Computed values

At the DFT (PBEsol) level, W₂Ta₂CN (space group P2/m) shows a lattice constant a of 4.727 Å, a b-axis length of 3.056 Å and a lattice parameter c of 5.318 Å.